AgAlTeSe [#24], neutral vacancy on the Te sublattice (V_Te), Te-rich by r2SCAN+rVV10 -> defect formation enthalpy ΔHf 2.58 eV
Rb₂CuTaTe₄ [#70], neutral vacancy on the Cu sublattice (V_Cu), Cu-rich by r2SCAN+rVV10 -> defect formation enthalpy ΔHf 1.03 eV
Ba₃Ga₃N₅ [#15], neutral vacancy on the Ga sublattice (V_Ga), Ga-rich by r2SCAN -> defect formation enthalpy ΔHf 4.06 eV
Ba₂La₂O₅ [#62], neutral vacancy on the Ba sublattice (V_Ba), Ba-rich by r2SCAN -> defect formation enthalpy ΔHf 6.91 eV
Ag₂CdSnSeS₃ [#8], neutral vacancy on the Se sublattice (V_Se), Se-rich by r2SCAN+rVV10 -> defect formation enthalpy ΔHf 1.62 eV
cubic BaVO₃, neutral vacancy on the O sublattice (v_O), O-rich by r2SCAN -> defect formation enthalpy ΔHf 3.61 eV
Sc₄Ge₃ [#220], neutral vacancy on the Sc sublattice (V_Sc), Sc-rich by r2SCAN -> defect formation enthalpy ΔHf 3.39 eV
Pb₃CuGe₅O₁₄ [#15], neutral vacancy on the O sublattice (V_O), O-rich by r2SCAN -> defect formation enthalpy ΔHf 2.93 eV